r2SCAN-D4//ωB97X-D3(BJ) run on the reactant complex of the gas-phase reaction HfCpCl3 + SiH(NH2)3 → HfHCl3 + Si(NH2)3(cyclo[CHCHCHCHCH]), singlet; second reactant: a molecular model of a hydride on nitride; surface modeled: silicon nitride (remark: not checked against measurements) finished: ΔH_298 with respect to the isolated reactants = -60.3 kJ mol⁻¹
PBE0-D3(BJ)//ωB97X-D3(BJ) run on reactant complex (RC) of the silylation NiCl2(g) + Si2H6(g) → Ni(SiH3)Cl(g) + SiH3Cl(g), triplet spin state (remark: not checked against measurements) finished: ΔH_298 with respect to the isolated reactants = -41.2 kJ mol⁻¹
r2SCAN-D4//ωB97X-D3(BJ) run on the reactant complex of the gas-phase silylation Cu(Me-amd) + Si2H6 → Cu(SiH3) + SiH3N(C(CH3)(NCH3))(CH3), singlet; Me-amd: N,N'-dimethylacetamidinate (remark: not checked against measurements) finished: ΔH_298 with respect to the isolated reactants = -155.7 kJ mol⁻¹
ωB97M-V//ωB97X-D3(BJ) run on intermediate of the gas-phase ligand exchange WH2Cp2 + AlH3 → WH3Cp + AlH2Cp, singlet state, old and new bonds both present (remark: not checked against measurements; strong spin-orbit coupling is left out) finished: ΔH_298 with respect to the isolated reactants = -9.2 kJ mol⁻¹